DFT results

DFT-r2SCAN predicts that rhombohedral Sr2AuN [R-3m] has a lattice parameter a of 3.878 Å, a unit-cell edge length c of 22.32 Å, a crystal density of 6.619 g cm⁻³, an average nearest-neighbor distance ⟨dNN⟩ of 2.777 Å and a separation of the closest pair of atoms of 2.616 Å. DFT-r2SCAN gives tetragonal Mn2Pd5Cu [I4/mmm] a lattice parameter a of 5.542 Å and a unit-cell edge length c of 7.526 Å. DFT-HSE06 gives the As_{Te} defect (next to 3 Ba, 2 Ca and 1 Sr) in monoclinic Ba2SrCaTe4 [P2/m] (4.17% As) a lattice parameter a of 8.328 Å, a b of 4.802 Å, a unit-cell edge length c of 8.275 Å, an average bond length at the dopant site (6 nearest neighbors) of 3.334 Å and a volume change per atom of -0.473 %. DFT-r2SCAN predicts that tetragonal ScHfGa6 [P4/mmm] has a lattice parameter a of 4.068 Å and a unit-cell edge length c of 8.122 Å. DFT-r2SCAN predicts that the As_{N} defect (site 7 of 8) in rhombohedral YSc4Al3N8 [R3m] (12.5% As) has a lattice parameter a of 3.137 Å, a unit-cell edge length c of 65.17 Å, an average bond length at the dopant site (6 nearest neighbors) of 2.723 Å and a volume change per atom of 9.121 %. DFT-r2SCAN predicts that a sheet of ZrSnS4 has a lattice parameter a of 3.669 Å, a b of 6.447 Å and a z_max − z_min of the atomic positions of 2.904 Å. DFT-r2SCAN gives cubic Fe7Rh [Im-3m] a lattice parameter a of 5.800 Å. DFT-r2SCAN predicts that tetragonal BaMgPb [P4/nmm] has a lattice parameter a of 4.987 Å, a unit-cell edge length c of 8.244 Å, a crystal density of 5.974 g cm⁻³, an average nearest-neighbor distance ⟨dNN⟩ of 3.258 Å and an avg. distance from Pb to its 4 NNs of 3.062 Å. DFT-r2SCAN gives the Te_{Cl} defect in monoclinic Sb4O5Cl2 [P2_1/c] (1 in 8) a lattice parameter a of 6.479 Å, a b of 5.154 Å, a unit-cell edge length c of 13.47 Å, a mean dopant–nearest-neighbour distance of 3.065 Å and a volume change per atom of 1.590 %. DFT-r2SCAN predicts that the Cu_{Ni} defect in monoclinic V2NiSi2 [C2/m] (1 in 6) has a lattice parameter a of 9.267 Å, a b of 3.551 Å, a unit-cell edge length c of 8.659 Å, an average bond length at the dopant site (4 nearest neighbors) of 2.246 Å and a volume change per atom of 0.406 %. DFT-HSE06 predicts that orthorhombic KCuS [Pnma] has a lattice parameter a of 10.75 Å, a b of 5.373 Å, a unit-cell edge length c of 6.296 Å, a crystal density of 2.460 g cm⁻³, an average nearest-neighbor distance ⟨dNN⟩ of 2.497 Å and a separation of the closest pair of atoms of 2.157 Å. DFT-r2SCAN gives the Nb_{Zr} defect in cubic BaZrO3 [Pm-3m] (1 in 8) a lattice parameter a of 4.193 Å, an average bond length at the dopant site (6 nearest neighbors) of 2.045 Å and a volume change per atom of -0.916 %. DFT-r2SCAN gives Si substituting for P (site 3 of 3) in B5P3AsSb [R3m] (1 in 12) a lattice parameter a of 3.344 Å, a unit-cell edge length c of 41.33 Å, an average bond length at the dopant site (4 nearest neighbors) of 2.042 Å and a volume change per atom of 0.212 %. DFT-r2SCAN gives Ag substituting for Cu in Hf6PdCu [C2/m] (1 in 4) a lattice parameter a of 6.330 Å, a b of 6.328 Å, a unit-cell edge length c of 8.558 Å, an average bond length at the dopant site (12 nearest neighbors) of 2.999 Å and a volume change per atom of 0.818 %. DFT-r2SCAN gives the Te_{Bi} defect (site 2 of 2) in trigonal RbKSn2Bi2 [P3m1] (1 in 8) a lattice parameter a of 4.564 Å, a unit-cell edge length c of 13.34 Å, an average bond length at the dopant site (3 nearest neighbors) of 3.054 Å and a volume change per atom of 0.294 %. DFT-r2SCAN gives the Sb_{Si} defect (5-fold site) in orthorhombic Ba2Al4Si3Ge [C222] (1 in 9) a lattice parameter a of 6.681 Å, a b of 6.788 Å, a unit-cell edge length c of 10.05 Å, an average bond length at the dopant site (5 nearest neighbors) of 2.891 Å and a volume change per atom of 2.424 %. DFT-r2SCAN predicts that Ge substituting for C in rock-salt ZrC [Fm-3m] (1 in 16) has a lattice parameter a of 4.762 Å, an average bond length at the dopant site (6 nearest neighbors) of 2.524 Å and a volume change per atom of 3.220 %. DFT-r2SCAN gives trigonal RhCoCu2Al6 [P3m1] a lattice parameter a of 4.073 Å, a unit-cell edge length c of 10.06 Å, a crystal density of 5.181 g cm⁻³, an average nearest-neighbor distance ⟨dNN⟩ of 2.442 Å and a separation of the closest pair of atoms of 2.340 Å. DFT-HSE06 gives triclinic Rb2Cd2OS2 [P-1] a lattice parameter a of 13.09 Å, a b of 4.182 Å, a unit-cell edge length c of 7.744 Å, a crystal density of 4.379 g cm⁻³, an average nearest-neighbor distance ⟨dNN⟩ of 2.490 Å and an avg. distance from S to its 3 NNs of 2.610 Å. DFT-r2SCAN gives the Ni_{Co} defect in rhombohedral PtCoO2 [R-3m] (14.3% Ni) a lattice parameter a of 2.825 Å, a unit-cell edge length c of 17.88 Å, an average bond length at the dopant site (6 nearest neighbors) of 1.959 Å and a volume change per atom of 0.663 %. DFT-r2SCAN predicts that W substituting for Cd in zinc-blende CdS [F-43m] (1 in 16) has a lattice parameter a of 5.866 Å, an average bond length at the dopant site (4 nearest neighbors) of 2.330 Å and a volume change per atom of -0.870 %. DFT-HSE06 gives Cd substituting for Zn in ZnBF5 [C2/c] (1 in 4) a lattice parameter a of 7.272 Å, a b of 8.185 Å, a unit-cell edge length c of 7.317 Å, an average bond length at the dopant site (2 nearest neighbors) of 2.090 Å and a volume change per atom of 4.754 %. DFT-r2SCAN predicts that tetragonal Y3Al2 [P4/mbm] has a lattice parameter a of 7.959 Å and a unit-cell edge length c of 4.237 Å. DFT-r2SCAN gives the Mn_{Ni} defect in Heusler MgNi2Sb (1 in 16) a lattice parameter a of 6.139 Å, an average bond length at the dopant site (8 nearest neighbors) of 2.721 Å and a volume change per atom of 1.329 %.